Crystal; Symmetry; Functional; Magnetic moment [μB per atom]
Ni3PtCo3Fe; #99; AM05; 1.29